When one F atom replacing one O atom in amorphous Ga-Zn oxide (Ga:Zn atomic ratio 1:5) (at an O position whose bonds measured 1.80 and 1.82 Å to Ga and 1.96 Å to Zn before the defect was introduced) is calculated with DFT-HSE06 (remark: a learned potential made the glass; not checked against measurements; one site in one model; a lower form of another sort isn't counted), the reaction energy of filling the O vacancy (negative if favourable) (from ½F2, charge 0 when empty and +1 when filled, Fermi level at the conduction band minimum) is -3.27 eV and the reaction energy of filling the O vacancy (negative if favourable) (from ½F2, charge +2 when empty and +1 when filled, Fermi level at the conduction band minimum) is -4.90 eV. When 4H-SiC (P63mc) with a substitutional In concentration of 1.0×10²¹/cm³ (2.08% of C lattice sites) (neutral dopant in a periodic supercell, hexagonal site with 4 Si neighbors, undoped r2SCAN lattice parameters, 3m site symmetry, without SOC) is calculated with TASK on r²SCAN geometries (remark: not checked against measurements; another form is close in energy, and other methods may prefer it; one dopant per cell can't show mixed charge states), the number of free carriers per dopant in the host's bands is 0.00. When the elementary step CNH2* → NH2* + C* on the Ru/Si-terminated (110) surface of RuSi in the CsCl structure is calculated with RPBE//rev-vdW-DF2 (remark: the surface itself rearranges), the activation barrier from the adsorbed reactant is 1.34 eV. We ran DFT-r2SCAN on a Zn atom (bonded to 4 O; 3.89 Å from the defect) at an O vacancy (charge 0; the missing O was bonded to 1 In and 3 Zn; nearest metals Zn at 1.7 Å, Zn at 1.9 Å, In at 2.2 Å, Zn at 2.4 Å and Zn at 3.1 Å) in amorphous In-Zn oxide (In:Zn = 1:3) (remark: such values missed their lab check; a learned potential made the glass; it may ionize in a larger cell; the sign means little, as η is near 1) and found that its quadrupole coupling C_Q of ⁶⁷Zn is -16.0 MHz and its field-gradient asymmetry η is 1. We ran HISS on an interstitial Ti atom in beta-N4Si3 (total spin moment of 1 μB in the -1 charge state and 0 μB in the -2 charge state) (remark: one charge is never the lowest (negative U)) and found that its mass-weighted displacement ΔQ between the charge states (-1/-2) is 2.52 amu^½ Å and its largest displacement of an atom between the charge states (-1/-2) is 0.26 Å. We ran ωB97M-V//ωB97X-D3(BJ) on the gas-phase dissociative ionization e⁻ + AlMe2(NH2) → AlMe2⁺ + NH2 + 2 e⁻ (remark: not checked against measurements) and found that its thermochemical threshold energy at 0 K is 10.76 eV. When the gas-phase ion-pair formation e⁻ + GeMe3Br → GeMe3⁺ + Br⁻ + e⁻ is calculated with B2GP-PLYP-D3(BJ)//ωB97X-D3(BJ) (remark: not checked against measurements), the thermochemical threshold energy at 0 K is 6.91 eV. We ran DFT-r2SCAN on an O atom (bonded to 2 Ga and 1 Zn; 3.03 Å from the defect) at an O vacancy (charge 0; the missing O was bonded to 1 In, 1 Ga and 1 Zn; nearest metals Zn at 1.7 Å, In at 2.0 Å, Ga at 2.6 Å, Zn at 3.2 Å and Ga at 3.6 Å) in a-InGaZnO (In:Ga:Zn = 1:3:2) (remark: not checked against measurements; a learned potential made the glass; with the core hole its sign may differ) and found that its initial-state O 1s binding-energy shift (relative to its element's mean in the defect-free film) is 0.09 eV and its initial-state O 1s binding-energy shift (relative to the same atom without the defect) is 0.18 eV. When a free-standing 0.62 nm diameter [2-1-10] nanowire of Ru (P63/mmc, no. 194) (6 atoms per unit cell) is calculated with DFT-r2SCAN (remark: not checked against measurements; magnetic here, unlike the bulk, perhaps spuriously), the excess energy over the bulk crystal (0 K) is 1.795 eV/atom and the excess energy per nominal surface area (0 K) is 3.28 J/m². We ran RPBE//r²SCAN+rVV10 on the reaction Ni* + 2 H(Me2amd)(g) → Ni vacancy holding 2 H + Ni(Me2amd)2(g) (Me2amd = N,N'-dimethylacetamidinate) at a top Ni atom (originally bonded to 5 O) on pristine NiO(100) surface (cell area 1.38 nm²) (remark: r2SCAN+rVV10 missed its lab check on which materials etch) and found that its overall reaction energy per atom removed is 0.44 eV. We ran r²SCAN+rVV10 on the band of the twist of CH2 bonded to C and N (the higher in wavenumber of 2 such; 2 modes per cell) at the reacting site after the step O-H* + Hf(NEtMe)4 → O-Hf(NEtMe)3* + HNEtMe on Si(100)-(2×1), with one OH and one H on each dimer, and every OH on the same side of the row (1.2 nm² cell) (remark: the product may have lower forms) and found that its harmonic wavenumber of the band's lowest mode is 1335 cm-1, its harmonic wavenumber of the band's highest mode is 1344 cm-1, its harmonic wavenumber (as seen by a field normal to the surface) is 1335 cm-1 and its harmonic wavenumber (as seen by a field parallel to the surface) is 1343 cm-1. We ran rev-vdW-DF2//r²SCAN+rVV10 on the etch step *Ga + *AsH2 + HF(g) → *Ga-F + AsH3(g) (HF turning AsH2 into AsH3; once the site has reacted with 1 HF) on GaAs(110), with one OH on each top Ga and one H on each top As (cell area 1.35 nm²) (remark: not checked against measurements; a higher saddle may lie on the way; a lower path may exist; a surface atom is also pulled from its site; the saddle covers only a later part of the step; the saddle covers only part of the step; the surface is metastable, as it has a lower form) and found that its reverse barrier (from the adsorbed products) is 0.21 eV. We ran RPBE on substitutional Si on W sites at the WSi2(110)/TiN(111) interface (tetragonal WSi2, N-terminated TiN) (one antisite atom per 0.71 nm², 4:9 coincidence of surface cells, 0.2° rotation, TiN strained by 1.2% and 0.4%) (remark: the same calculation in r2SCAN missed its lab check; an idealized interface, with no sites tried inside the TiN) and found that its Rice-Wang change in the work of separation per antisite atom (negative if embrittling) (antisite atom on the WSi2 fracture surface) is -2.15 eV. We ran r²SCAN+rVV10 on the reaction NH3(g) → NH2* + H* (dissociative adsorption; NH2 goes to the In atom and H to the N atom) at two bonded surface atoms (bare In and bare N) on clean (10-10)-oriented InN surface (surface supercell of 1.61 nm²) (remark: this method missed its lab check on barriers) and found that its activation barrier (from the adsorbed state) is 0.77 eV, its transition-state energy (relative to the separated reactants) is -0.70 eV and its reverse barrier is 1.60 eV. We ran transition-state theory on rev-vdW-DF2//r²SCAN+rVV10 on the reaction O-H* + RuCp2 → O-Ru(C5H5)* + CpH (RuCp2 = bis(cyclopentadienyl)ruthenium) on Co native oxide surface model: wurtzite CoO(0001), 5.7 OH/nm², all bridging (cell footprint 1.40 nm², gas pressure set to 10 Pa) (remark: this method missed its lab check on sticking probabilities; this method nearly closes the oxide's gap; with estimated vibrations) and found that its log10 of the net rate per site in s⁻¹, ignoring competing reactions (150 °C) is -12.9, its log10 of the net rate per site in s⁻¹, ignoring competing reactions (250 °C) is -10.3, its log10 of the net rate per site in s⁻¹, ignoring competing reactions (350 °C) is -8.6 and its log10 of the net rate per site in s⁻¹, ignoring competing reactions (450 °C) is -7.3. We ran DFT (LDA) on ZrO2 with the monoclinic P21/c structure, N incorporated on 3.12% of anion sites, O-site vacancies (1.56%) providing charge compensation (Zr32O61N2 supercell in its lowest-energy orientation, clamped to the 0% biaxially strained (001) plane of the polar phase) (remark: not checked against measurements) and found that its shortest edge of the pseudocubic cell is 5.020 Å, its middle edge of the pseudocubic cell is 5.208 Å and its longest edge of the pseudocubic cell is 5.252 Å. When interstitial O in TiSi (Pnma) (most stable site, O taken from O2 gas) is calculated with r²SCAN+rVV10 on rescaled r²SCAN geometries (remark: not checked against measurements), the solution energy (without zero-point energy) is -1.41 eV and the solution energy (with zero-point energy from r2SCAN) is -1.36 eV. When Heusler Rh2CuSn (Fm-3m) is calculated with RPBE + Boltzmann transport (remark: the same calculation in r2SCAN missed its lab check), the electron mean free path at 295 K, as ρλ over the phonon-limited resistivity is 26.0 nm and the current-weighted electron mean free path at 295 K is 31.1 nm. When the gas-phase ion-pair formation e⁻ + InHEt → InEt⁺ + H⁻ + e⁻ is calculated with CCSD(T)//ωB97X-D3(BJ) (remark: not checked against measurements), the thermochemical threshold energy at 0 K is 7.66 eV. When a neutral Ge atom on In's site in H-covered 2×2 InP(001) surface (1.39 nm² periodic cell with one H atom on every dimer) is calculated with RPBE//r²SCAN+rVV10 (remark: r2SCAN+rVV10 missed its lab check; its electronic state is in doubt), the segregation energy from the tenth atomic layer to the second atomic layer (negative if favourable) is -0.32 eV. When one Cl atom replacing one O atom in amorphous In-Ga oxide (In:Ga atomic ratio 1:5) (site: O, original coordination: 3 Ga (1.87, 1.91, 1.92 Å), Fermi level: CBM, reference states: ½Cl2 and ½O2) is calculated with HISS (remark: a learned potential made the glass; not checked against measurements; one site in one model), the formation energy (charge +1) is 2.96 eV and the formation energy (charge -1) is 4.18 eV. We ran rev-vdW-DF2 on the CH2CHCH2(ads) layer on NiSi(010) (Ni/Si-term., b < a < c) (A = 1.16 nm²) (remark: not checked against measurements) and found that its mean formation energy per adsorbate (0.9 per nm², against CH4(g) and H2(g)) is 1.59 eV, its mean formation energy per adsorbate (2.6 per nm², against CH4(g) and H2(g)) is 1.68 eV, its mean formation energy per adsorbate (3.5 per nm², against CH4(g) and H2(g)) is 1.87 eV, its mean formation energy per adsorbate (4.3 per nm², against CH4(g) and H2(g)) is 2.04 eV, its mean formation energy per adsorbate (5.2 per nm², against CH4(g) and H2(g)) is 2.35 eV and its mean formation energy per adsorbate (6.9 per nm², against CH4(g) and H2(g)) is 2.92 eV. When tricarbonyl(trimethylenemethane)ruthenium adsorbed on a full inhibitor layer of 3-hexyne (bound by hexyne + H* → C6H11*; 2.5 per nm²) on amorphous HfO2 with 6.7 OH per nm² (1.19 nm² cell) is calculated with r²SCAN+rVV10 (remark: not checked against measurements; one patch of a glass that a learned potential made), the molecular adsorption energy (negative if bound) is -0.62 eV. We ran ωB97M-V/SMD//B3LYP-D4 on Si–O bond cleavage in Si(OH)3-OB(OH)2 (a borosilicate glass cluster model) by HF in aqueous solution (3 extra explicit H2O, [etchant] = 1 M, associative pathway) (remark: this method missed its lab check) and found that its Gibbs energy barrier at 25 °C (largest rise from the reactants or any minimum reached first) is 63.2 kJ/mol, its log10 of the Eyring rate per bond in s⁻¹ (25 °C, 1 mol/L of etchant) is 1.7 and its log10 of the second-order Eyring rate constant per bond in L mol⁻¹ s⁻¹ (25 °C, dilute limit) is 1.7.